Rh2O3(II)-type In₂O₃, biaxially strained by +3% in the (010) plane
functional: HSE06
d_max from O to its first coordination shell: 2.367 Å
lattice strain perpendicular to the (010) planes: -2.526 %

InGa₃P₃Sb in No. 156, +1.6% biaxial (112̄0) strain at constant perpendicular cell length
functional: HSEsol+SOC
elastic strain energy: 6.826 meV atom⁻¹
mean biaxial stress (tension positive): 2.856 GPa

BaAuSn2Ge in I4mm
functional: SevenNet-l3i5 (machine-learned potential)
Debye temperature ΘD from the average sound velocity: 116.2 K

Mg₄LaY in No. 216, biaxially strained by -1.5% in the (110) plane
functional: HSE06
softest optical mode frequency at q = 0 (negative if unstable): 67.30 cm^-1

RbCdClBr₂ in No. 11, biaxially strained by +0.75% in the (001) plane
functional: r²SCAN
elastic strain energy: 0.252 meV atom⁻¹
mean biaxial stress (tension positive): 0.162 GPa

Ti6Al3CN2 in C2/m
functional: optB88-vdW
D(E) averaged from about 0.4 eV below to about 0.4 eV above EF: 0.493 states/eV per atom

V5Co in Cmmm
functional: SevenNet-l3i5 (machine-learned potential)
softest optical mode frequency at q = 0 (negative if unstable): 101.1 cm^-1

Ca₂CoNiIn₄ in No. 38
functional: r²SCAN
remark: doubtful: a missing or small moment may come from starting with too little spin, or none; without LO-TO splitting
highest optical phonon frequency at Γ: 192 cm^-1

Nb₃Fe₂Pd in No. 123
functional: LDA
D(E) averaged from about 0.4 eV below to about 0.4 eV above EF: 1.125 states/eV per atom
spin polarisation in the vicinity of the Fermi level: 19.79 %
highest spin moment of any atom: 0.829 μ_B

Zn₂SiO₄ in No. 122
functional: r²SCAN
remark: without LO-TO splitting
highest optical phonon frequency at Γ: 926 cm^-1

MoNiRu in No. 187
functional: GGA-PBEsol
bulk modulus K: 280 GPa

In₃Ga₂N₅ in No. 160
functional: r²SCAN
average electron effective mass: 0.05 m_e

W₃Cr in No. 225
functional: OFR2
D(E) averaged from about 0.2 eV below to about 0.2 eV above EF: 0.507 states/eV per atom

LuSc₂Co₃C₆ in No. 5
functional: N12
formation energy per atom: -0.33 eV per atom

Al₂AsSb in No. 122
functional: GGA-PBEsol
softest optical mode frequency at q = 0 (negative if unstable): 72.50 cm^-1

LaCu₄Ag₂ in No. 139
functional: SCAN
remark: doubtful: it includes the strain energy of another functional's geometry
formation energy per atom: -0.08 eV per atom

InGa5BN7 in R3m
functional: HSE12s
average volume per atom: 11.0 Å³/atom

Mg4VPAs6 in Cm
functional: HSE06
remark: doubtful
hole effective mass mh* harmonically averaged over directions: 0.652 m_e

MgCdGe₂As₄ in No. 82
functional: r²SCAN
hole effective mass mh* harmonically averaged over directions: 0.138 m_e

Zr₂Ir₃Cd₂ in No. 166, +2.4% strain applied along the [11̄00] axis
functional: r²SCAN
D(E) averaged from about 0.2 eV below to about 0.2 eV above EF: 0.478 states/eV per atom
elastic strain energy: 4.899 meV atom⁻¹
σ (uniaxial, tension positive): 3.360 GPa

B₂PAs in No. 122, -1.5% strain applied along the [110] axis
functional: r2SCAN+D3(BJ)
elastic strain energy: 3.300 meV atom⁻¹
σ (uniaxial, tension positive): -5.723 GPa

Rb₂TlInBr₄ in No. 10
functional: r²SCAN
average volume per atom: 39.3 Å³/atom

Pb₂SnSSe₂ in No. 164, biaxially strained by -1% in the (101̄0) plane
functional: PET-MAD-S 1.6 (machine-learned potential)
average volume per atom: 27.7 Å³/atom

Mg3ZnO4 in Pm-3m, -4.5% uniaxial strain along [111], other dimensions held
functional: r2SCANh
computed smallest direct gap: 5.387 eV

TiMnAu₄ in No. 12
functional: LDA
D(E) averaged from about 0.2 eV below to about 0.2 eV above EF: 0.557 states/eV per atom
spin polarisation in the vicinity of the Fermi level: 26.02 %
highest spin moment of any atom: 3.803 μ_B

W₄MoAl in No. 123
functional: HSE06
C33: 429.5 GPa
C44: 103.4 GPa
Poisson's ratio from the Hill-averaged bulk and shear moduli: 0.330
longitudinal wave speed cL in a polycrystal: 5.244 km s⁻¹
polycrystalline transverse sound velocity: 2.641 km s⁻¹
Debye temperature ΘD from the average sound velocity: 353.5 K

Cd₃Pt₄Zn in No. 139
functional: PET-OMAD-S (machine-learned potential)
formation energy per atom: -0.36 eV per atom

Mg₃Hg₂Te₅ in No. 160, at a pressure of 2 GPa
functional: HSE06
remark: without LO-TO splitting
highest optical phonon frequency at Γ: 287 cm^-1

In₇NSb₆ in No. 160
functional: r²SCAN
average volume per atom: 32.4 Å³/atom

TiRuNiAl in No. 99
functional: GGA-PBEsol
D(E) averaged from about 0.2 eV below to about 0.2 eV above EF: 0.374 states/eV per atom
Fermi velocity averaged over the Fermi surface: 3.671 10⁵ m/s
isotropic shear modulus μ (Hill approximation): 96.90 GPa
polycrystalline Young's modulus (Hill): 250.1 GPa
C11: 319.8 GPa
C12: 153.8 GPa

Co₂FePb in No. 225
functional: SevenNet-0 (machine-learned potential)
bulk modulus K: 163 GPa

Ru3Zn in P-6m2
functional: MACE-MPA-0 (machine-learned potential)
remark: without LO-TO splitting
highest optical phonon frequency at Γ: 196 cm^-1